{"formula": "CsCuClI", "sg": "P4/mmm", "xc": "PET-OMAD-S (machine-learned potential)", "min. optical phonon freq. at Γ (imag. as negative) [cm⁻¹]": -132.0}